DFT results

[r²SCAN+U] Ce₂OCl₃ [C2/m]: electron density-of-states effective mass = 37 m_e, 300 K effective density of conduction-band states NC = 5.7e+21 per cm³, energy separation to the next conduction band of the same spin = 0.01 eV, hole mass = 24 m_e, hole DOS mass mdh = 15 m_e, effective density of states for holes at T = 300 K = 1.4e+21 per cm³
[r²SCAN+rVV10] BiSnS2Cl [C2/m]: electron density-of-states effective mass = 0.78 m_e, 300 K effective density of conduction-band states NC = 1.7e+19 per cm³, energy offset of the second conduction band from the first = 0.03 eV, hole mass = 0.44 m_e, hole DOS mass mdh = 0.70 m_e, effective density of states for holes at T = 300 K = 1.5e+19 per cm³
[r2SCAN] Gd₂Ti₄O₁₁ [C2/c]: electron density-of-states effective mass = 7.9 m_e, 300 K effective density of conduction-band states NC = 5.6e+20 per cm³, energy separation to the next conduction band of the same spin = 0.00 eV, hole mass = 6.3 m_e, hole DOS mass mdh = 10 m_e, effective density of states for holes at T = 300 K = 8.2e+20 per cm³
[r²SCAN+rVV10] MgMnGa₄Se₈ [P4̄]: electron density-of-states effective mass = 0.36 m_e, 300 K effective density of conduction-band states NC = 5.4e+18 per cm³, energy separation to the next conduction band of the same spin = 0.17 eV, hole mass = 2.8 m_e, hole DOS mass mdh = 4.7 m_e, effective density of states for holes at T = 300 K = 2.6e+20 per cm³